{"formula": "B1 LaSb", "case": "+2% biaxial strain in the (001) plane", "xc": "PBE", "energy relative to the unstrained cell [meV/atom]": 10.98, "mean in-plane stress, positive in tension [GPa]": 2.413}